Calculations on Se-site Bi (site 3 of 4) in InGa3Se4 [P3m1, #156] (1 in 16) with r²SCAN+D3(BJ) (remark: doubtful: it includes the strain energy of another functional's geometry) yield a substitution energy of 2.34 eV. Calculations on Pb-site Sb in L12 Pt3Pb [Pm-3m, #221] (1 in 8) with DFT (PBEsol) yield a substitution energy of -0.31 eV.